At the DFT (LDA) level, PtCo3Si4 (space group R3) shows a volume per atom of 11 Å³/atom.
At the PBE+D3(BJ) level, WTaS4 (space group P2/m) shows a volume per atom of 18 Å³/atom.